- strontium aluminum selenide SrAl$_{2}$Se$_{4}$ (Cccm): DD-RSH-CAM with spin-orbit coupling calculated excess of the least direct gap over the band gap by DD-RSH-CAM 0.00 eV
- ZnSc2S4 (Fd-3m): DD-RSH-CAM with spin-orbit coupling calculated excess of the least direct gap over the band gap by DD-RSH-CAM 0.00 eV
- Cs$_{3}$MgICl$_{4}$ (I4/mcm): DD-RSH-CAM with spin-orbit coupling calculated excess of the least direct gap over the band gap by DD-RSH-CAM 0.00 eV
- wurtzite zinc monosulfide (P6$_{3}$mc): DD-RSH-CAM with spin-orbit coupling calculated excess of the least direct gap over the band gap by DD-RSH-CAM 0.00 eV
- cesium calcium telluride Cs$_{2}$CaTe$_{2}$ (P-3m1): DD-RSH-CAM with spin-orbit coupling calculated excess of the least direct gap over the band gap by DD-RSH-CAM 0.10 eV
- thallium bismuth chloride TlBiCl$_{6}$ (C2/m): DD-RSH-CAM with spin-orbit coupling calculated excess of the least direct gap over the band gap by DD-RSH-CAM 0.38 eV
- CsICl$_{2}$ (cesium dichloroiodate) (R-3m): DD-RSH-CAM with spin-orbit coupling calculated excess of the least direct gap over the band gap by DD-RSH-CAM 0.25 eV
- Ga9Al7O24 (P1): DD-RSH-CAM with spin-orbit coupling calculated excess of the least direct gap over the band gap by DD-RSH-CAM 0.00 eV
- demicheleite-(Cl) (bismuth thiochloride) (Pnma): DD-RSH-CAM with spin-orbit coupling calculated excess of the least direct gap over the band gap by DD-RSH-CAM 0.10 eV
- barium magnesium iodide BaMg$_{2}$I$_{6}$ (P-31m): DD-RSH-CAM with spin-orbit coupling calculated excess of the least direct gap over the band gap by DD-RSH-CAM 0.00 eV
- lithium tin bromide LiSnBr$_{3}$ (R3c): DD-RSH-CAM with spin-orbit coupling calculated excess of the least direct gap over the band gap by DD-RSH-CAM 0.03 eV
- demicheleite-(I) (bismuth thioiodide): DD-RSH-CAM with spin-orbit coupling calculated excess of the least direct gap over the band gap by DD-RSH-CAM 0.02 eV
- orthorhombic silver indium disulfide: DD-RSH-CAM with spin-orbit coupling calculated excess of the least direct gap over the band gap by DD-RSH-CAM 0.00 eV
- LiGe$_{2}$N$_{3}$ (Cmc2$_{1}$): DD-RSH-CAM with spin-orbit coupling calculated excess of the least direct gap over the band gap by DD-RSH-CAM 0.00 eV
- wurtzite lithium chloride: DD-RSH-CAM calculated excess of the least direct gap over the band gap by DD-RSH-CAM 0.00 eV
- lithium silver chloride Li$_{3}$AgCl$_{4}$ (P-43m): DD-RSH-CAM with spin-orbit coupling calculated excess of the least direct gap over the band gap by DD-RSH-CAM 0.00 eV